With PBEsol, we obtain for the neutral Hf vacancy in a sheet of Hf<sub>2</sub>TiS<sub>6</sub> (hafnium titanium sulfide) (36-atom host supercell, chemical potentials taken from the elemental phases) a defect formation energy of 8.97 eV.

Calculations on ScZrTiTaO<sub>8</sub> in I-4, tetragonal with PBE yield a hole effective mass (harmonic mean over directions) of 1.768 m_0.

Calculations on intermetallic Cu<sub>5</sub>Al in P2/m, monoclinic with PBE yield a N(E) within ~0.4 eV of E<sub>F</sub> of 0.316 states/eV per atom.

Calculations on diamond cubic Si in Fd-3m with r²SCAN yield a polycrystalline longitudinal elastic wave velocity v<sub>l</sub> of 9.025 km s⁻¹, a transverse acoustic velocity v<sub>T</sub> in polycrystalline form of 5.444 km s⁻¹ and a Debye temperature derived from elastic moduli of 658.4 K. Experiment gives it a longitudinal speed of sound of 8429 m/s, a transverse speed of sound of 5.32 km/s (298 K, quasi-isotropic) and a Debye temperature of 650 K (diamond).

With PBE, we obtain for Ti<sub>4</sub>CN<sub>3</sub> in R-3m, rhombohedral an a-axis length of 3.017 angstrom, a c of 29.60 angstrom, a crystallographic density D<sub>x</sub> of 5.241 g/cm3, a mean nearest-neighbor separation of 2.127 angstrom and a shortest interatomic distance of 2.123 angstrom.

With r²SCAN, we obtain for ordered W<sub>0.5</sub>Mo<sub>0.5</sub>O<sub>3</sub> in P2<sub>1</sub>/m, monoclinic a calculated maximum bandgap in the neighbourhood of the Fermi energy of 1.428 eV and a calculated occupied-unoccupied gap of 1.428 eV.

Calculations on a sheet of VSSe in P3m1 (3 layers) with RPBE yield a N(E) within ~0.2 eV of E<sub>F</sub> of 0.762 states/eV per atom.

Calculations on intermetallic Nb<sub>3</sub>Ag in P2/m, monoclinic with r²SCAN yield a N(E) within ~0.4 eV of E<sub>F</sub> of 0.800 states/eV per atom.